{"compound": "Co2RhNi3Zn6", "space_group": "Immm", "method": "v2-sregTM", "average DOS within approximately ±0.4 eV of the Fermi level [states/eV per atom]": 0.632}
{"compound": "ScNbAs", "space_group": "P4/nmm", "method": "RPA@r2SCAN", "enthalpy of formation [eV/atom]": -0.93}
{"compound": "AgRhS2", "space_group": "R-3m", "method": "WC", "average electron effective mass [m0]": 0.28}
{"compound": "SrMg2PtIn", "space_group": "I4mm", "method": "r²SCAN", "mean atomic volume [A^3/atom]": 24.7}
{"compound": "Co3Si", "space_group": "P63/mmc", "system": "+2.4% axial strain along [0001] at fixed cross-section", "method": "PET-MAD-S 1.6 (machine-learned potential)", "lowest zone-center optical phonon frequency (negative if imaginary) [cm⁻¹]": 71.78}
{"compound": "AgGa4AlTe8", "space_group": "P-42m", "method": "r²SCAN", "remark": "without LO-TO splitting", "top zone-centre optical mode [cm⁻¹]": 312}
{"compound": "AlB2-type ScB2", "space_group": "P6/mmm", "system": "-0.8% equibiaxial strain in (0001)", "method": "DFT-LDA", "average DOS within approximately ±0.2 eV of the Fermi level [states/eV per atom]": 0.308, "⟨vF⟩ [10⁵ m/s]": 6.081, "energy relative to the unstrained structure [meV/atom]": 2.135, "mean in-plane normal stress in the tension-positive convention [GPa]": -4.601}
{"compound": "In3B2As5", "space_group": "I-4m2", "method": "r2SCAN+rVV10", "enthalpy of formation [eV/atom]": 0.04}
{"compound": "α-SrUO4", "method": "r²SCAN", "enthalpy of formation [eV/atom]": -3.45, "observed": "formation enthalpy -1989.6 kJ/mol (α, 298.15 K, critically selected value from earlier measurements)"}
{"compound": "ScAg4Al", "space_group": "F-43m", "method": "r²SCAN", "remark": "without LO-TO splitting", "top zone-centre optical mode [cm⁻¹]": 284}
{"compound": "AuSn2", "space_group": "Pnnm", "system": "+4.5% equibiaxial strain in (010)", "method": "r²SCAN", "remark": "without LO-TO splitting", "top zone-centre optical mode [cm⁻¹]": 153}
{"compound": "KInO2", "space_group": "P63/mmc", "system": "constrained to the KRhO2 lattice", "method": "MS2", "calculated direct band gap [eV]": 3.383}
{"compound": "Y2CrN", "space_group": "R-3m", "method": "r²SCAN", "a [Å]": 3.449, "ρ [g/cc]": 4.951, "nearest-neighbor distance averaged over all atoms [Å]": 2.631, "minimum first-shell distance around Cr [Å]": 3.276, "maximum first-shell bond length around chromium [Å]": 3.449}
{"compound": "Nb3Ir2NiZnAl2", "space_group": "Amm2", "method": "HSE12s", "average DOS within approximately ±0.2 eV of the Fermi level [states/eV per atom]": 0.291}
{"compound": "CoPtSi", "space_group": "F-43m", "method": "GGA-PBEsol", "average DOS within approximately ±0.2 eV of the Fermi level [states/eV per atom]": 0.511, "⟨vF⟩ [10⁵ m/s]": 5.694, "G_VRH [GPa]": 78.71, "E_Hill [GPa]": 211.2, "elastic stiffness coefficient c11 [GPa]": 376.2, "elastic stiffness coefficient c12 [GPa]": 145.0}
{"compound": "Cs2CaCd2S4", "space_group": "C2/m", "system": "+1.2% uniaxial strain along [100]", "method": "r²SCAN", "mean atomic volume [A^3/atom]": 29.5}